Crystal & Space group & Functional & Remark & Formation energy [eV per atom] & experiment \\
\hline
Ag4In & #68 & MACE-MPA-0 (machine-learned potential) & - & 0.07 & - \\
Sn3P2S3 & P-62m & DFT (PBEsol) & - & 0.17 & - \\
BiF10P & #2 & PBE+D3(BJ) & - & -2.11 & - \\
CdPbS2 & #160 & PET-OMat-S (machine-learned potential) & - & -0.48 & - \\
GeMoNiSi & #11 & DFT (PBE) & - & -0.24 & - \\
CdZnSnO4 & Pmc21 & MACE-MPA-0+D3(BJ) (machine-learned potential) & doubtful: it relaxed to a cell whose proportions differ from the given one's by over 8% & -1.59 & - \\
rock-salt niobium carbide & #225 & DFT-LDA & - & -0.64 & formation enthalpy -0.7291 eV/atom (298 K) \\
Na3Li2Cl5 & C2/m & DFT (PBE) & - & -1.82 & - \\